Computed values

With DFT-HSE06, we obtain for Si self-diffusion along the Σ9 (114)[1-10] symmetric tilt grain boundary in diamond-cubic Si (with charge 0) (remark: not checked against measurements) a vacancy formation energy E$_v$^f (Si) of 2.86 eV and an energy required to form a Si self-interstitial of 2.41 eV.